Calculated properties

Pt2NiSr2 (#71) by r²SCAN → ħω_p 3.26 eV, RMS Fermi velocity 4.45 ×10⁵ m/s, resistivity–mean free path product (ρλ) 22.4 ×10⁻¹⁶ Ω m², minimum plasma energy ħω_p 2.43 eV, ħω_p (max) 3.76 eV, ρ × λ (best axis) 16.4 ×10⁻¹⁶ Ω m²
InIrCa4 (#15) by r²SCAN → ħω_p 2.24 eV, RMS Fermi velocity 3.90 ×10⁵ m/s, resistivity–mean free path product (ρλ) 40.6 ×10⁻¹⁶ Ω m², minimum plasma energy ħω_p 2.08 eV, ħω_p (max) 2.43 eV, ρ × λ (best axis) 35.4 ×10⁻¹⁶ Ω m²
CaBa8 (#139) by r²SCAN → ħω_p 1.51 eV, RMS Fermi velocity 2.26 ×10⁵ m/s, resistivity–mean free path product (ρλ) 52.7 ×10⁻¹⁶ Ω m², minimum plasma energy ħω_p 1.46 eV, ħω_p (max) 1.62 eV, ρ × λ (best axis) 42.2 ×10⁻¹⁶ Ω m²
Ir2B (#43) by r²SCAN → ħω_p 3.02 eV, RMS Fermi velocity 2.23 ×10⁵ m/s, resistivity–mean free path product (ρλ) 13.2 ×10⁻¹⁶ Ω m², minimum plasma energy ħω_p 2.76 eV, ħω_p (max) 3.35 eV, ρ × λ (best axis) 11.8 ×10⁻¹⁶ Ω m²
Ti2CBi (#194) by r²SCAN → ħω_p 4.99 eV, RMS Fermi velocity 4.37 ×10⁵ m/s, resistivity–mean free path product (ρλ) 10.6 ×10⁻¹⁶ Ω m², minimum plasma energy ħω_p 2.66 eV, ħω_p (max) 5.81 eV, ρ × λ (best axis) 7.77 ×10⁻¹⁶ Ω m²
ZnIrCaGe (#160) by r²SCAN → ħω_p 4.77 eV, RMS Fermi velocity 7.05 ×10⁵ m/s, resistivity–mean free path product (ρλ) 16.8 ×10⁻¹⁶ Ω m², minimum plasma energy ħω_p 1.49 eV, ħω_p (max) 5.74 eV, ρ × λ (best axis) 11.8 ×10⁻¹⁶ Ω m²
Ga3ZnSc4 (#166) by r²SCAN → ħω_p 3.47 eV, RMS Fermi velocity 4.43 ×10⁵ m/s, resistivity–mean free path product (ρλ) 20.9 ×10⁻¹⁶ Ω m², minimum plasma energy ħω_p 3.30 eV, ħω_p (max) 3.56 eV, ρ × λ (best axis) 19.8 ×10⁻¹⁶ Ω m²
GaCu3Hf2 (#69) by r²SCAN → ħω_p 4.69 eV, RMS Fermi velocity 4.33 ×10⁵ m/s, resistivity–mean free path product (ρλ) 10.2 ×10⁻¹⁶ Ω m², minimum plasma energy ħω_p 3.59 eV, ħω_p (max) 6.19 eV, ρ × λ (best axis) 5.84 ×10⁻¹⁶ Ω m²